LDA run on W2S3Se in P3m1 (remark: doubtful) finished: CBM effective mass = 0.46 m_e
PBEsol run on Rb4HfSe4 in P-43m, No. 215 finished: CBM effective mass = 0.37 m_e
GLLB-SC run on PbSnF2Br2 in P4mm, on the lattice of PbSnF2Cl2 finished: CBM effective mass = 0.40 m_e
PBE run on ordered BaZr0.5Ti0.5O3 in Pmm2, No. 25, (001)-plane biaxial strain: -2.25%, cell clamped out of plane finished: CBM effective mass = 0.73 m_e
LDA run on ordered Ge0.5Si0.5P in P3m1, No. 156 (remark: doubtful) finished: CBM effective mass = 0.34 m_e
PBE run on Ga2H3P3O9 in P63/m, No. 176 finished: CBM effective mass = 0.78 m_e
PBE run on NaLi2CuZrSe4 in P-42m, No. 111 finished: CBM effective mass = 0.90 m_e
rVV10 run on AlBN2 in P-3m1, No. 164 finished: CBM effective mass = 0.88 m_e
PBE run on ordered CuIn0.5Al0.5O2 in P2/m, No. 10, (001)-plane biaxial strain: -2.4%, cell clamped out of plane finished: CBM effective mass = 0.55 m_e
r2SCAN run on MgSiO3 in Imm2, No. 44 finished: CBM effective mass = 0.39 m_e
PBEsol run on ordered W0.5Mo0.5O3 in P21, No. 4 (remark: doubtful) finished: CBM effective mass = 0.47 m_e
PBEsol run on TiSiO4 in F-43m, No. 216 finished: CBM effective mass = 3.53 m_e
PBE run on ordered Hf0.75Zr0.25O2 in Amm2, No. 38, +1.6% [100] uniaxial strain finished: CBM effective mass = 0.86 m_e
WC run on Cs2FeGaS4 in C2, -3% biaxial strain in the (001) plane (remark: doubtful) finished: CBM effective mass = 3.52 m_e
AM05 run on defect chalcopyrite HgAl2S4, with the lattice vectors of HgGa2S4 finished: CBM effective mass = 0.26 m_e
PBEsol run on ordered BeTe0.75Se0.25 in P-43m, No. 215 finished: CBM effective mass = 0.36 m_e